Simulation summary

YCuOS (space group P4/nmm) was studied in r2SCAN, where its elastic tensor component C11 equals 208 GPa, its elastic tensor component C12 equals 55.3 GPa, its elastic tensor component C13 equals 63.9 GPa, its elastic tensor component C33 equals 130 GPa, its elastic tensor component C44 equals 27.8 GPa and its elastic tensor component C66 equals 52.7 GPa.

Within r2SCAN+rVV10, F2OSn2 (space group #11) (remark: elastically unstable) is found to have an elastic tensor component C44 of -7.4 GPa, an elastic tensor component C55 of 10.4 GPa, an elastic tensor component C66 of 11.9 GPa, an elastic tensor component C15 of -6.2 GPa, an elastic tensor component C25 of -9.6 GPa and an elastic tensor component C35 of -5.3 GPa.

Within r2SCAN+rVV10, Ag2SbSiTe4 (space group #42) is found to have an elastic tensor component C44 of 11.5 GPa, an elastic tensor component C55 of 15.2 GPa and an elastic tensor component C66 of 11.5 GPa.

MoN4Ti4 (space group #87) was studied in r2SCAN, where its elastic tensor component C16 equals 27.1 GPa.

Within r2SCAN, Sr3Pt2O6 (space group C2/c) is found to have an elastic tensor component C44 of 49.2 GPa, an elastic tensor component C55 of 60.8 GPa, an elastic tensor component C66 of 47.7 GPa, an elastic tensor component C15 of -13.8 GPa, an elastic tensor component C25 of -3.3 GPa and an elastic tensor component C35 of 4.4 GPa.

Within r2SCAN, Mg3PtY (space group #11) is found to have an elastic tensor component C11 of 99.2 GPa, an elastic tensor component C12 of 33.9 GPa, an elastic tensor component C13 of 41.3 GPa, an elastic tensor component C22 of 110 GPa, an elastic tensor component C23 of 24.8 GPa and an elastic tensor component C33 of 113 GPa.

Nb4NiS8 (space group #194) was studied in r2SCAN, where its elastic tensor component C11 equals 210 GPa, its elastic tensor component C12 equals 60.9 GPa, its elastic tensor component C13 equals 25.3 GPa, its elastic tensor component C33 equals 115 GPa and its elastic tensor component C44 equals 43.0 GPa.

BiScZr2 (space group #63) was studied in r2SCAN, where its elastic tensor component C11 equals 111 GPa, its elastic tensor component C12 equals 48.9 GPa, its elastic tensor component C13 equals 71.7 GPa, its elastic tensor component C22 equals 161 GPa, its elastic tensor component C23 equals 50.7 GPa and its elastic tensor component C33 equals 111 GPa.

Within r2SCAN, Ba2Ca5Sr4 (space group #12) is found to have an elastic tensor component C46 of 1.4 GPa.

Ni10Sn5P3 (space group P-1) was studied in r2SCAN, where its elastic tensor component C11 equals 234 GPa, its elastic tensor component C12 equals 91.0 GPa, its elastic tensor component C13 equals 101 GPa, its elastic tensor component C22 equals 239 GPa, its elastic tensor component C23 equals 104 GPa and its elastic tensor component C33 equals 213 GPa.

Within r2SCAN, dilithium tungstate-IV is found to have an elastic tensor component C11 of 159 GPa, an elastic tensor component C12 of 44.6 GPa, an elastic tensor component C13 of 19.3 GPa, an elastic tensor component C22 of 142 GPa, an elastic tensor component C23 of 53.1 GPa and an elastic tensor component C33 of 178 GPa.

C6H14Cl2MnN2O4 (space group P21) was studied in r2SCAN+rVV10, where its elastic tensor component C11 equals 33.4 GPa, its elastic tensor component C12 equals 12.1 GPa, its elastic tensor component C13 equals 16.0 GPa, its elastic tensor component C22 equals 23.3 GPa, its elastic tensor component C23 equals 11.3 GPa and its elastic tensor component C33 equals 22.5 GPa.

AlLa2Pt4Si3 (space group #115) was studied in r2SCAN, where its elastic tensor component C11 equals 224 GPa, its elastic tensor component C12 equals 88.3 GPa, its elastic tensor component C13 equals 122 GPa, its elastic tensor component C33 equals 217 GPa, its elastic tensor component C44 equals 72.9 GPa and its elastic tensor component C66 equals 20.5 GPa.

C2F3La6N (space group #12) was studied in r2SCAN, where its elastic tensor component C46 equals 13.5 GPa.

AuMoTi2 (space group #123) was studied in r2SCAN, where its elastic tensor component C11 equals 266 GPa, its elastic tensor component C12 equals 137 GPa, its elastic tensor component C13 equals 119 GPa, its elastic tensor component C33 equals 247 GPa, its elastic tensor component C44 equals 35.7 GPa and its elastic tensor component C66 equals 36.3 GPa.

La4O12Zr3 (space group #2) was studied in r2SCAN, where its elastic tensor component C24 equals 3.4 GPa, its elastic tensor component C25 equals 1.2 GPa, its elastic tensor component C26 equals -9.8 GPa, its elastic tensor component C34 equals 6.1 GPa, its elastic tensor component C35 equals 19.3 GPa and its elastic tensor component C36 equals -10.2 GPa.